DFT results

1. NiAs-type ScTe, (10-10) facet: GGA-PBE work function 3.70 eV